First-principles data

Crystal	Case	Functional	Remark	Initial-state O 1s binding-energy shift (relative to its element's mean in the defect-free film) [eV]	Initial-state O 1s binding-energy shift (relative to the same atom without the defect) [eV]
amorphous InGaZnO4 generated with a cooling rate of 3 K/ps	O atom (bonded to 1 In, 1 Ga and 1 Zn; to 1 In, 2 Ga and 1 Zn without the defect; 3.69 Å from the defect) at interstitial H (charge -1; as H on metal; nearest metals Zn at 1.6 Å, In at 1.8 Å, In at 3.4 Å, In at 3.4 Å and Zn at 3.4 Å)	DFT (r2SCAN)	not checked against measurements; a learned potential made the glass; usually not the lowest form at this charge; includes a lasting rearrangement of the glass; without the cell's charged background, about 0.2 eV higher per unit of positive charge; with the core hole its sign may differ	-0.46	-0.57